According to LAK on r2SCAN geometries, an O atom (bonded to 1 In, 1 Ga and 2 Zn; 3.09 Å from the defect) at interstitial H (charge -1; as H on metal; nearest metals Zn at 1.7 Å, Zn at 1.9 Å, Zn at 2.1 Å, Ga at 2.7 Å and Zn at 2.7 Å) in low-density amorphous InGaZnO₄ (5.53 g/cm³) (remark: such values missed their lab check; a learned potential made the glass; usually not the lowest form at this charge) has a ¹⁷O quadrupolar coupling constant C_Q of 2.01 MHz.